{"formula": "Ti2LaNaO6", "sg": "I-42m", "xc": "hybrid DFT (HSE06)", "net magnetic moment μ [μB per atom]": 0.00}
{"formula": "MnBa3Se4", "sg": "I-43m", "xc": "DFT (r2SCAN)", "net magnetic moment μ [μB per atom]": 0.00}
{"formula": "GdAgSn2", "sg": "P4/mmm", "xc": "DFT (r2SCAN)", "net magnetic moment μ [μB per atom]": 0.00}
{"formula": "Ba3O5C", "sg": "I4/mcm", "xc": "DFT (r2SCAN)", "net magnetic moment μ [μB per atom]": 0.00}
{"formula": "Zn2BaF6", "sg": "P63/mcm", "xc": "DFT (r2SCAN)", "net magnetic moment μ [μB per atom]": 0.00}
{"formula": "Hg3C2H2", "sg": "I213", "xc": "HSE06+D3", "net magnetic moment μ [μB per atom]": 0.00}
{"formula": "RhPSe", "sg": "P213", "xc": "r2SCANh", "net magnetic moment μ [μB per atom]": 0.00}
{"formula": "Bi2Ti6N", "sg": "P-3m1", "xc": "DFT (r2SCAN)", "remark": "the magnetic order is undecided", "net magnetic moment μ [μB per atom]": 0.00}
{"formula": "Al4Nb4Zr2C9", "sg": "R-3m", "xc": "DFT (r2SCAN)", "net magnetic moment μ [μB per atom]": 0.00}
{"formula": "BeCoAs", "sg": "Pnma", "xc": "DFT (r2SCAN)", "net magnetic moment μ [μB per atom]": 0.24}
{"formula": "BiNaS2", "sg": "C2/c", "xc": "DFT (PBE)", "net magnetic moment μ [μB per atom]": 0.00}
{"formula": "diaspore (AlO2H)", "xc": "DFT (PBE)", "net magnetic moment μ [μB per atom]": 0.00}
{"formula": "GaTeBr", "sg": "P21/c", "xc": "DFT (PBE)", "net magnetic moment μ [μB per atom]": 0.00}
{"formula": "VHgO3", "sg": "Pnma", "xc": "r2SCAN+U", "net magnetic moment μ [μB per atom]": 0.00}
{"formula": "CuPr2Sb4", "sg": "P-4m2", "xc": "r2SCAN+rVV10", "remark": "4f moments left out", "net magnetic moment μ [μB per atom]": 0.00}
{"formula": "Nb2CaO4", "sg": "Pnnm", "xc": "DFT (PBE)", "net magnetic moment μ [μB per atom]": 0.00}